formula	space group	system	method	modulus of rigidity [GPa]	Young's modulus of elasticity [GPa]
Os₃TaO₈	Immm	-	r²SCAN	100.7	271
YPaFe₄	F-43m	-	r²SCAN	37	100
NaCrTiO₄	Pnma	-	r²SCAN+U	94	236
AgZn2InS4	I-42m	-	r²SCAN	23	63
ScFeC	P4₂/mmc	-	r²SCAN	71	179
Ba2MoTcO6	I4/mmm	-	r²SCAN	96	245
NaFeSe₂	P1	-	r²SCAN+rVV10	12	33
Ca₃MnAsF₅	R-3m	-	r²SCAN+U	34	88
MgZnGaNbO6	R3	-	GGA-PBEsol	72	190
YCu₂	Imma	ISPIN = 1	r²SCAN	18.5	51.8
CoAlB₄	Cmmm	-	r²SCAN	65	177
Li2BaFeAlAs3	Pmmn	-	r²SCAN	35	85